Simulation summary

At the PBEsol level, the neutral Hf vacancy (V_Hf) in tetragonal NbHfCN (space group P4/mmm) (+1.5% biaxial strain in the (001) plane of the ordered structure, 32-atom supercell, referenced to the pure elements) shows a ΔEf of 4.30 eV.